We ran DFT (LDA) on Pt4O4SeS3 in P3m1 and found that its theoretical band gap is 0.42 eV. We ran DFT-PBEsol on a (100)-oriented surface of Ga3Al2Sb5 in Imm2 (d_slab = 8.7 Å) and found that its VBM depth below vacuum is 4.67 eV. When MgZn5O6 in P3m1 is calculated with HSE03, the theoretical maximum bandgap in the neighbourhood of the Fermi energy is 2.494 eV and the theoretical energy gap between occupied and unoccupied states is 2.494 eV. We ran r2SCAN+rVV10 on a neutral Cl vacancy (site 2 of 2) in AlCl3 in C2/m (under +2.4% of biaxial strain in the (001) plane, 32-atom cell) and found that its theoretical maximum bandgap in the neighbourhood of the Fermi energy is 3.125 eV and its theoretical energy gap between occupied and unoccupied states is 1.533 eV. We ran DFT-PBEsol on a neutral Vac_Ge center in GeSi2 in P-3m1 (Ge-rich limit, 54-atom supercell under -1.2% (0001) biaxial strain ({111} of the parent cubic lattice)) and found that its formation energy is 2.00 eV. We ran DFT-PBE on a (110)-oriented surface of CoPt2Ni in Pmmm (d_slab = 8.7 Å) and found that its near-Fermi-level density of states (DOS, window half-width ≈ 0.2 eV) is 1.279 states/eV per atom, its spin polarization near the Fermi level is -58.68 % and its maximum local spin moment is 2.002 Bohr magnetons. We ran DFT-PBEsol on N substituting for O (next to 1 Ru) in KLaRuO4 in I4mm (under +3% of biaxial strain in the (001) plane, 5% N) and found that its near-Fermi-level density of states (DOS, window half-width ≈ 0.4 eV) is 0.658 states/eV per atom. We ran DFT-PBE on a (10-11)-oriented surface of T2-MgAl2C2 (d_slab = 10.5 Å) and found that its surface formation energy is 1.45 J/m2. When an Au_Pd center in PtPdSi in F-43m (1/8 substitution) is calculated with DFT (r2SCAN) (remark: doubtful), the substitutional energy is 1.37 eV. When the (110) surface of InP (F-43m) is measured, the surface energy is 0.86 J/m² (single crystal, (110) face, indentation bend fracture). When the (110) surface of zinc-blende InP in F-43m (22.9 Å film) is calculated with DFT-PBEsol, the surface formation energy is 0.70 J/m2. We ran AM05 on a neutral Al-on-As antisite in InAlPAs in Cc (32-atom cell) (remark: doubtful: the moment doesn't fit the electron count, so bands are partly filled on this k-mesh) and found that its total magnetic moment per cell is 0.946 Bohr magnetons and its maximum local spin moment is 0.073 Bohr magnetons. When a Sb_Si center (next to 4 Ge, 3 Nb, 1 Si and 2 W) in NbWGeSi3 in Pm (1/12 substitution) is calculated with DFT-PBE, the near-Fermi-level density of states (DOS, window half-width ≈ 0.4 eV) is 0.267 states/eV per atom. In the lab, PtI2 (P21/c) shows a density of 7.65 g/cm³. When β-PtI2 is calculated with DFT-PBEsol, the unit-cell parameter a is 6.717 Å, the b-axis lattice constant is 8.495 Å, the lattice constant c is 6.854 Å, the volumetric mass density is 7.888 g/cm³, the mean nearest-neighbour distance is 2.595 Å and the conventional unit cell angle β is 104.9 °. When Ga substituting for Si in B20 CoSi in P213 (1 in 16) is calculated with DFT-PBEsol, the unit-cell parameter a is 4.399 Å, the average distance from the dopant site to its 13 nearest neighbors is 2.553 Å and the volumetric strain based on volume per atom is 0.844 %. We ran WC on Pb3CdSn2Te6 in Cmmm and found that its near-Fermi-level density of states (DOS, window half-width ≈ 0.4 eV) is 0.115 states/eV per atom. When a (001)-oriented surface of MoCrSi2 in P2_1 (d_slab = 9.4 Å) is calculated with r2SCAN+rVV10, the near-Fermi-level density of states (DOS, window half-width ≈ 0.2 eV) is 0.665 states/eV per atom.